First-principles data

HSE gives the (10-10) face of MgIn6Sn2 (P-3m1, trigonal) (9.0 Å slab) (remark: doubtful) an average DOS within approximately ±0.2 eV of the Fermi level of 0.291 states/eV per atom. HSE predicts that the (010) face of InGa3AsSb3 (Cm, monoclinic) (11.0 Å slab) has an average DOS within approximately ±0.2 eV of the Fermi level of 0.356 states/eV per atom. rVV10 gives HBiSe2O6 (Cmc21, orthorhombic) a formation energy from the elements of -1.00 eV/atom. GGA-PBEsol predicts that FeRhCoGa (F-43m, cubic) has a bulk modulus K of 210 GPa. HSE predicts that AgAl3 (P4/nmm, tetragonal) has an average DOS within approximately ±0.2 eV of the Fermi level of 0.264 states/eV per atom. GGA-PBEsol predicts that a neutral S-site vacancy (v(S)) in V2SiN2S2 (P-6m2, hexagonal) (28-atom supercell, referenced to the pure elements) has a formation energy E_f of 2.45 eV. HSE06+D3 gives a sheet of PH4Br (P4/nmm) (1 layer) a cell parameter a of 7.002 angstrom. r²SCAN gives the (010) face of InSb3Se6 (P21/m, monoclinic) (8.2 Å slab) (remark: doubtful: it includes the strain energy of another functional's geometry) a surface formation energy of 0.19 J m-2. r²SCAN predicts that SrPtGa6 (P4/mmm, tetragonal) has a cell parameter a of 4.371 angstrom and a unit-cell parameter c of 8.124 angstrom. HSE gives a neutral In-site vacancy (V(In)) (site 3 of 4) in In2AlN3 (P3m1, trigonal) (36 atoms per supercell) a calculated largest energy gap near the Fermi level of 0.604 eV, a calculated energy gap between occupied and unoccupied states of 0.604 eV, a total spin moment per cell of 3 μB and a maximum site-projected spin moment of 0.522 μB. GGA-PBEsol predicts that the (100) face of Ca3Ag2Zn (Cmmm, orthorhombic) (7.7 Å slab) has an average nearest-neighbor distance ⟨dNN⟩ of 3.070 angstrom, a vertical distance between the film's topmost and bottommost nuclei of 5.153 angstrom and a minimum atomic pair distance r_min of 2.990 angstrom. B3LYP predicts that Mg4Zn4SeTe7 (Pmm2, orthorhombic) has a Debye temperature ΘD from the average sound velocity of 218.2 K. vdW-DF3-opt2 gives the (001) face of Ni3In4 (C2/m, monoclinic) (14.7 Å slab) an average DOS within approximately ±0.2 eV of the Fermi level of 0.570 states/eV per atom. r²SCAN gives the (001) face of La4Ir2Rh (C2/m, monoclinic) (12.6 Å slab) an average nearest-neighbor distance ⟨dNN⟩ of 2.826 angstrom, a vertical distance between the film's topmost and bottommost nuclei of 9.847 angstrom and a minimum atomic pair distance r_min of 2.754 angstrom. rev-vdW-DF2 gives the (110) surface of TaTcIrAl (F-43m) (10.9 Å film) an E_vac − EF of 4.93 eV. GGA-PBEsol gives Ba2Cu2SSe2 (C2/m, monoclinic) a calculated largest energy gap near the Fermi level of 0.908 eV and a calculated energy gap between occupied and unoccupied states of 0.908 eV. vdW-DF-cx gives Sn2Ge4Te5S (Pm, monoclinic) (remark: doubtful: it includes the strain energy of another functional's geometry) a formation energy from the elements of -0.17 eV/atom. vdW-DF2 predicts that the (10-11) face of La2Y3 (R-3m, rhombohedral) (9.3 Å slab) has a surface formation energy of 1.02 J m-2. rev-vdW-DF2 predicts that a neutral Li interstitial (Li(i)) in ordered Sn0.5Si3.5C (Cm, monoclinic) (30-atom supercell, referenced to the pure elements) (remark: doubtful: it includes the strain energy of another functional's geometry) has a formation energy E_f of 0.51 eV. optB88-vdW gives In substituting for Sn in SnGe6Se3Te4 (Cm) (1 in 4) a calculated energy gap between occupied and unoccupied states of 0.000 eV. OFR2 predicts that Ge at the Si position (Ge(Si)) in HfRh4Zn2Si (P4/mmm, tetragonal) (substituted fraction x = 1/4) (remark: doubtful: it includes the strain energy of another functional's geometry) has a substitutional energy of 0.63 eV. PBEsol+SOC gives a neutral Zn vacancy in MgBeZn2O4 (I-42m) (40-atom cell) a calculated largest energy gap near the Fermi level of 2.158 eV and a calculated energy gap between occupied and unoccupied states of 0.000 eV. GGA-PBEsol gives Cu4GaTe5 (R3m) an average DOS within approximately ±0.2 eV of the Fermi level of 0.549 states/eV per atom, a G_VRH of 9.50 GPa, an E_Hill of 27.10 GPa, a second-order elastic constant C11 of 79.91 GPa, a second-order elastic constant C12 of 57.21 GPa and a second-order elastic constant C13 of 48.65 GPa. LDA predicts that the (100) surface of MgCo2B2 (I4/mmm) (5.1 Å film) has an average DOS within approximately ±0.2 eV of the Fermi level of 0.498 states/eV per atom. PBEsol+DMFT gives a neutral Cr vacancy in CrPt6Sb (P4/mmm) (32-atom cell) a largest paramagnetic-state d-shell local moment at long times of 4.005 μB and a max. instantaneous d moment of 4.143 μB. r²SCAN predicts that Fe at the Si position (Fe(Si)) in α-cristobalite silicon(IV) oxide (dopant: Fe, 25%) has a calculated largest energy gap near the Fermi level of 2.472 eV and a calculated energy gap between occupied and unoccupied states of 0.872 eV. Experimentally, undoped SiO2 (amorphous, fused silica) has a band gap of 9.0 eV (298 K). HSE gives BaAu3Si (I4mm, tetragonal) an average DOS within approximately ±0.2 eV of the Fermi level of 0.353 states/eV per atom. r2SCAN+SOC predicts that S at the Se position (S(Se)) (5-fold site) in CaY6Se8 (Fm-3m, cubic) (dopant: S, 12.5%) has an average DOS within approximately ±0.4 eV of the Fermi level of 0.256 states/eV per atom. HSE predicts that Sn4Ge4Se7S5 (P1, triclinic) (remark: doubtful: the cells may differ in a second way, such as a distortion that only some of them made, so their differences needn't come from the stated change) has a calculated energy band gap of 1.90 eV. GGA-PBEsol predicts that a neutral Co-site vacancy (V(Co)) in MnCo2Ga3 (P4/mmm, tetragonal) (24 atoms per supercell) has an average DOS within approximately ±0.4 eV of the Fermi level of 0.553 states/eV per atom, a spin polarization ratio near the Fermi energy of -8.62 %, a total spin moment per cell of 9.642 μB and a maximum site-projected spin moment of 2.434 μB. vdW-DF2 predicts that the (11-20) face of NaFeO6I (P312, trigonal) (5.0 Å slab) has a maximum site-projected spin moment of 1.462 μB. HSE12s gives the (110) surface of B2 VRu (Pm-3m) (12.6 Å film) a calculated energy band gap of 0.00 eV. In the lab, bulk VRu (CsCl type, Pm-3m) shows a band gap of 0 eV (a metal, no gap).